DFT results

We ran r2SCAN on tetragonal SnTiBa₂O₆ (P4/mmm) and found that its theoretical band gap Eg is 2.99 eV. When cubic YP (Fm-3m) is calculated with PET-MAD-S 1.6 (machine-learned potential), the E_f is -1.89 eV per atom. Experiment gives it a formation enthalpy of -73.7 kcal/mol (NaCl type).